DFT results

Formula & Space group & Case & Method & Remark & Result \\
\hline
(001)-oriented Co$_{2}$SnGe surface & P2$_{1}$/c & 8.1 Å film & HISS & - & calculated band gap 0.0 eV \\
YTlGeBr$_{6}$ & - & slab model of the (11-20) surface, about 14 Å thick (on the ordered crystal's own axes) & LDA & - & VBM depth below vacuum 6.7 eV \\
Hf$_{2}$TaSe$_{6}$ & - & neutral vacancy on the Se sublattice (next to 3 Hf) in a sheet, 27-atom cell, from the pure elements & HSE & doubtful: it includes the strain energy of another functional's geometry & formation energy 2.9 eV \\
ScSnO$_{2}$ & R-3m & - & GGA-PBEsol & - & atomic volume 15 A^3/atom \\
TiSe (titanium(II) selenide) & - & slab model of the (11-20) surface, about 8 Å thick & rev-vdW-DF2 & - & near-Fermi-level density of states (DOS, window half-width ≈ 0.2 eV) 0.815 states/eV per atom \\
RbAlS2 & Ama2 & (110) surface, 13.1 Å film & HSE12+SOC & - & calculated minimum direct band gap 4.021 eV \\
Ge$_{2}$Bi$_{2}$S$_{2}$Te$_{3}$ & R3m & neutral vacancy on the Te sublattice (next to 6 Bi), 36-atom cell, from the pure elements & rVV10 & - & formation energy 1.6 eV \\
(100)-oriented CoCuAl surface & P2$_{1}$/m & 3.8 Å film & r²SCAN & - & nearest-neighbor distance averaged over all atoms 2.423 Å; height difference between the highest and lowest nuclei in the film 2.770 Å; shortest nearest-neighbor distance 2.348 Å \\
Mn$_{2}$Ga$_{2}$Sn & - & slab model of the (0001) surface, about 15 Å thick (on the ordered crystal's own axes), with Al for the outermost Ga & GGA-PBEsol & - & near-Fermi-level density of states (DOS, window half-width ≈ 0.2 eV) 0.683 states/eV per atom; spin polarization P close to the Fermi level -36.96 %; maximum spin magnetic moment on a single atom 2.614 μ_B \\
MgZn2Te3 & Cmc21 & (110) surface, 12.8 Å film & BLYP & - & E$_{vac}$ − E$_{CBM}$ 3.0 eV \\
VHf$_{3}$NbC$_{5}$ & - & slab model of the (010) surface, about 9 Å thick (on the ordered crystal's own axes), with W for the outermost Nb & HISS & - & E$_{vac}$ − E$_{F}$ 3.7 eV \\
CaPtAl2 & R3m & (11-20) surface, 10.8 Å film & MS0 & doubtful & near-Fermi-level density of states (DOS, window half-width ≈ 0.2 eV) 0.406 states/eV per atom \\